{"formula": "a-Ga-Zn-O (cation ratio Ga:Zn = 2:1)", "case": "Zn atom (bonded to 3 O; 3.79 Å from the defect) at interstitial H (charge -1; as H on metal; nearest metals Ga at 1.6 Å, Zn at 2.1 Å, Zn at 2.8 Å, Ga at 2.9 Å and Zn at 3.5 Å)", "xc": "DFT-r2SCAN", "remark": "such values missed their lab check; a learned potential made the glass; usually not the lowest form at this charge; includes a lasting rearrangement of the glass", "⁶⁷Zn quadrupole coupling C_Q (eQV_zz/h) [MHz]": 59.2, "asymmetry parameter η of the electric field gradient tensor": 0.35}
{"formula": "a-In-Zn-O (cation ratio In:Zn = 1:3)", "case": "Zn atom (bonded to 3 O and 1 H; to 4 O without the defect; 1.94 Å from the defect) at an O vacancy holding two H (charge +2; as one H on metal and a hydroxyl; the missing O was bonded to 1 In and 3 Zn; nearest metals In at 1.9 Å, Zn at 2.2 Å, Zn at 2.2 Å, Zn at 2.3 Å and In at 3.3 Å)", "xc": "DFT-r2SCAN", "remark": "such values missed their lab check; a learned potential made the glass", "⁶⁷Zn quadrupole coupling C_Q (eQV_zz/h) [MHz]": 34.0, "asymmetry parameter η of the electric field gradient tensor": 0.20}
{"formula": "a-Ga-Zn-O (cation ratio Ga:Zn = 1:2)", "case": "Zn atom (bonded to 4 O; 3.88 Å from the defect) at interstitial H (charge -1; as H on metal; nearest metals Zn at 1.6 Å, Zn at 1.8 Å, Ga at 3.2 Å, Ga at 3.4 Å and Zn at 3.5 Å)", "xc": "LAK on r2SCAN geometries", "remark": "such values missed their lab check; a learned potential made the glass; usually not the lowest form at this charge; includes a lasting rearrangement of the glass; the sign means little, as η is near 1", "⁶⁷Zn quadrupole coupling C_Q (eQV_zz/h) [MHz]": 11.6}
{"formula": "amorphous In-Ga-Zn oxide (In:Ga:Zn = 1:1:2)", "case": "Zn atom (bonded to 4 O; 2.59 Å from the defect) at interstitial H (charge -1; as a hydroxyl; nearest metals Zn at 2.4 Å, Zn at 2.5 Å, Zn at 2.6 Å, Zn at 2.7 Å and In at 2.8 Å)", "xc": "HSE06 on r2SCAN geometries", "remark": "such values missed their lab check; a learned potential made the glass; it may ionize in a larger cell; metals trap two of the electrons, and in HSE06 such forms are almost never as stable as charge +1", "⁶⁷Zn quadrupole coupling C_Q (eQV_zz/h) [MHz]": 22.1}
{"formula": "a-In-Zn-O (cation ratio In:Zn = 1:5)", "case": "Zn atom (bonded to 4 O; 3.81 Å from the defect) at an O vacancy holding one H (charge +1; as H on metal; the missing O was bonded to 2 In and 1 Zn; nearest metals Zn at 2.0 Å, In at 2.1 Å, In at 2.5 Å, Zn at 2.8 Å and Zn at 3.2 Å)", "xc": "HSE06 on r2SCAN geometries", "remark": "such values missed their lab check; a learned potential made the glass; the sign means little, as η is near 1", "⁶⁷Zn quadrupole coupling C_Q (eQV_zz/h) [MHz]": -25.3}
{"formula": "a-Ga-Zn-O (cation ratio Ga:Zn = 1:5)", "case": "Zn atom (bonded to 4 O; 3.26 Å from the defect) at an O vacancy (charge 0; the missing O was bonded to 4 Zn; nearest metals Zn at 1.5 Å, Zn at 1.8 Å, Zn at 1.9 Å, Zn at 2.5 Å and Zn at 3.3 Å)", "xc": "HSE06 on r2SCAN geometries", "remark": "such values missed their lab check; a learned potential made the glass", "⁶⁷Zn quadrupole coupling C_Q (eQV_zz/h) [MHz]": -22.0}
{"formula": "InGaZnO4 in a low-density amorphous state at 5.53 g/cm³", "case": "Zn atom (bonded to 5 O; 3.52 Å from the defect) at an O vacancy holding one H (charge -1; as H on metal; the missing O was bonded to 1 Ga and 2 Zn; nearest metals Zn at 1.2 Å, Zn at 1.8 Å, Ga at 1.9 Å, Zn at 3.3 Å and Ga at 3.8 Å)", "xc": "HSE06 on r2SCAN geometries", "remark": "such values missed their lab check; a learned potential made the glass; it may ionize in a larger cell; metals trap two of the electrons, and in HSE06 such forms are almost never as stable as charge +1", "⁶⁷Zn quadrupole coupling C_Q (eQV_zz/h) [MHz]": 8.5}
{"formula": "amorphous oxide with a metal composition of In:Ga:Zn = 1:3:2", "case": "Zn atom (bonded to 4 O and 1 H; to 5 O without the defect; 1.96 Å from the defect) at interstitial H (charge -1; as H on metal; nearest metals In at 1.9 Å, Ga at 1.9 Å, Zn at 2.0 Å, Ga at 3.1 Å and Ga at 3.3 Å)", "xc": "DFT-r2SCAN", "remark": "such values missed their lab check; a learned potential made the glass; usually not the lowest form at this charge", "⁶⁷Zn quadrupole coupling C_Q (eQV_zz/h) [MHz]": 18.6, "asymmetry parameter η of the electric field gradient tensor": 0.72}
{"formula": "amorphous oxide with a metal composition of In:Ga:Zn = 2:1:3", "case": "Zn atom (bonded to 4 O; 2.10 Å from the defect) at an O vacancy (charge +2; the missing O was bonded to 2 In and 1 Zn; nearest metals Zn at 2.1 Å, In at 2.4 Å, In at 2.8 Å, Zn at 3.1 Å and Zn at 3.1 Å)", "xc": "DFT-r2SCAN", "remark": "such values missed their lab check; a learned potential made the glass; includes a lasting rearrangement of the glass", "⁶⁷Zn quadrupole coupling C_Q (eQV_zz/h) [MHz]": -14.2, "asymmetry parameter η of the electric field gradient tensor": 0.86}
{"formula": "amorphous In-Ga-Zn oxide (In:Ga:Zn = 1:3:6)", "case": "Zn atom (bonded to 4 O at 1.84 to 2.24 Å), defect-free, quenched sample 8", "xc": "LAK on r2SCAN geometries", "remark": "such values missed their lab check; a learned potential made the glass", "⁶⁷Zn quadrupole coupling C_Q (eQV_zz/h) [MHz]": -37.3}
{"formula": "amorphous In-Ga-Zn oxide (In:Ga:Zn = 1:2:1)", "case": "Zn atom (bonded to 5 O; 3.83 Å from the defect) at interstitial H (charge -1; as H on metal; nearest metals Ga at 1.6 Å, Ga at 1.8 Å, Ga at 2.8 Å, In at 3.0 Å and Ga at 3.2 Å)", "xc": "HSE06 on r2SCAN geometries", "remark": "such values missed their lab check; a learned potential made the glass; usually not the lowest form at this charge", "⁶⁷Zn quadrupole coupling C_Q (eQV_zz/h) [MHz]": 19.0}
{"formula": "amorphous In-Ga-Zn oxide (In:Ga:Zn = 10:1:1)", "case": "Zn atom (bonded to 4 O; to 5 O without the defect; 2.91 Å from the defect) at interstitial H (charge -1; as H on metal; nearest metals In at 1.9 Å, In at 2.2 Å, Ga at 2.9 Å, Zn at 2.9 Å and In at 3.1 Å)", "xc": "LAK on r2SCAN geometries", "remark": "such values missed their lab check; a learned potential made the glass; usually not the lowest form at this charge", "⁶⁷Zn quadrupole coupling C_Q (eQV_zz/h) [MHz]": 35.0}